Computed values

[PBE+D3] monoclinic GeSiO4 (Pc), (010) surface, 5.1 Å slab: ionization potential = 8.25 eV